Computed values

According to GGA-PBE, a neutral O interstitial in TiTaC2 in R-3m (28-atom cell) has a density of states within about 0.4 eV of the Fermi energy of 0.284 states/eV per atom.